Simulation summary

Task: estimate the vdW-DF2 result for Mg3PBr3 (space group Pm) (remark: without LO-TO splitting).
Answer: highest Γ-point phonon frequency 410 1/cm

Q: What does DFT-PBEsol give for Ge2HfO4 (space group P42/mbc) (remark: without LO-TO splitting)?
A: The highest Γ-point phonon frequency is 674 1/cm.

Q: What does DFT-HSE06 give for Ag4SnSb (space group P4/mmm) (+1.5% biaxial strain in the (110) plane, other dimensions held) (remark: without LO-TO splitting)?
A: The highest Γ-point phonon frequency is 133 1/cm.

Q: What does r2SCAN+D3(BJ) give for K₂SrSnS₄ (space group No. 121) (biaxial ε_∥ = -4.5%, (001) plane) (remark: without LO-TO splitting)?
A: The highest Γ-point phonon frequency is 340 1/cm.

Q: What does SevenNet-l3i5 (machine-learned potential) give for La₂ZnGe (space group No. 225) (remark: without LO-TO splitting)?
A: The highest Γ-point phonon frequency is 113 1/cm.

Q: What does DFT (LDA) give for HgSnBiAs (space group No. 24) (remark: without LO-TO splitting)?
A: The highest Γ-point phonon frequency is 197 1/cm.

Task: estimate the DFT-PBEsol result for anatase-type ZrO₂ (space group No. 141) (biaxial ε_∥ = +1.2%, (110) plane) (remark: without LO-TO splitting).
Answer: highest Γ-point phonon frequency 617 1/cm
Experiment gives unstrained ZrO2 (monoclinic, P21/c) a highest zone-centre phonon of 757 cm⁻¹ (highest Raman-active mode, Raman spectroscopy).

Q: What does PET-OMAD-S (machine-learned potential) give for BeCd₂ZnTe₄ (space group No. 160) (remark: without LO-TO splitting)?
A: The highest Γ-point phonon frequency is 465 1/cm.

Q: What does DFT-PBEsol give for MgPb3Se3Te (space group R3m) (on the lattice of CdPb3Se3Te) (remark: without LO-TO splitting)?
A: The highest Γ-point phonon frequency is 275 1/cm.

Q: What does HISS give for Ti₃Zn₂Ga (space group No. 123) (biaxial ε_∥ = -0.75%, (001) plane) (remark: without LO-TO splitting)?
A: The highest Γ-point phonon frequency is 260 1/cm.

Task: estimate the MACE-MPA-0+D3(BJ) (machine-learned potential) result for InGaSSe (space group No. 8) (remark: without LO-TO splitting).
Answer: highest Γ-point phonon frequency 270 1/cm

Task: estimate the DFT-PBEsol result for Mg₂La₃In (space group No. 123) (remark: without LO-TO splitting).
Answer: highest Γ-point phonon frequency 198 1/cm

Q: What does rVV10 give for Ca₂CdIBr₅ (space group No. 8) (+2.4% uniaxial deformation along [010]) (remark: without LO-TO splitting)?
A: The highest Γ-point phonon frequency is 224 1/cm.

Q: What does DFT-PBEsol give for SrCaNI (space group No. 164) (remark: without LO-TO splitting)?
A: The highest Γ-point phonon frequency is 438 1/cm.

Q: What does AM05 give for L12 AuPd3 (space group Pm-3m) (remark: without LO-TO splitting)?
A: The highest Γ-point phonon frequency is 211 1/cm.

Task: estimate the DFT-r2SCAN result for Ga₂SnTe (space group No. 122) (remark: without LO-TO splitting).
Answer: highest Γ-point phonon frequency 242 1/cm

Q: What does PET-OMat-S (machine-learned potential) give for Cu₂SnSb₂ (space group No. 166) (remark: without LO-TO splitting)?
A: The highest Γ-point phonon frequency is 164 1/cm.

Q: What does DFT-PBEsol give for Cs2K2OI2 (space group I4/mmm) (remark: without LO-TO splitting)?
A: The highest Γ-point phonon frequency is 259 1/cm.

Q: What does DFT-r2SCAN give for fluorite-type AuIn₂ (+1.6% uniaxial deformation along [111]) (remark: without LO-TO splitting)?
A: The highest Γ-point phonon frequency is 118 1/cm.

Task: estimate the DFT-PBEsol result for GaAlO₃ (space group No. 155) (remark: without LO-TO splitting).
Answer: highest Γ-point phonon frequency 699 1/cm

Task: estimate the DFT-PBEsol result for NaCuF₆ (space group No. 166) (at 1.5 GPa) (remark: without LO-TO splitting).
Answer: highest Γ-point phonon frequency 633 1/cm

Task: estimate the DFT-HSE06 result for CdHgSTe (space group Pmm2) (remark: without LO-TO splitting).
Answer: highest Γ-point phonon frequency 233 1/cm

Task: estimate the DFT-r2SCAN result for CaCo₃SnGe (space group No. 187) (remark: without LO-TO splitting).
Answer: highest Γ-point phonon frequency 309 1/cm

Task: estimate the DFT-PBEsol result for Cd3Zn2S4Se (space group R3m) (-0.5% uniaxial strain along [11-20]) (remark: without LO-TO splitting).
Answer: highest Γ-point phonon frequency 330 1/cm

Task: estimate the DFT (LDA) result for GaAlAsSb (space group Pmc21) (+1% biaxial strain in the (100) plane) (remark: without LO-TO splitting).
Answer: highest Γ-point phonon frequency 349 1/cm

Q: What does DFT-PBEsol give for HfTa₂V₃C₆ (space group No. 99) (remark: without LO-TO splitting)?
A: The highest Γ-point phonon frequency is 753 1/cm.

Q: What does DFT-PBEsol give for TiTaAl₂ (space group No. 65) (remark: without LO-TO splitting)?
A: The highest Γ-point phonon frequency is 336 1/cm.

Task: estimate the MACE-MPA-0 (machine-learned potential) result for Ag₂CaSiTe₄ (space group No. 121) (remark: without LO-TO splitting).
Answer: highest Γ-point phonon frequency 318 1/cm

Q: What does r2SCAN+rVV10 give for ordered Sn₀.₆Ge₀.₄S₂ (space group No. 164) (remark: without LO-TO splitting)?
A: The highest Γ-point phonon frequency is 382 1/cm.

Task: estimate the DFT-PBEsol result for Tl₂Au₂Se₃S (space group No. 38) (+2.4% uniaxial deformation along [010]) (remark: without LO-TO splitting).
Answer: highest Γ-point phonon frequency 305 1/cm

Q: What does HSE06+D3(BJ) give for CB₄Cl₆O (space group No. 160) (remark: without LO-TO splitting)?
A: The highest Γ-point phonon frequency is 2255 1/cm.

Q: What does PET-OMat-S (machine-learned potential) give for SrMnF₆ (space group No. 166) (remark: without LO-TO splitting)?
A: The highest Γ-point phonon frequency is 578 1/cm.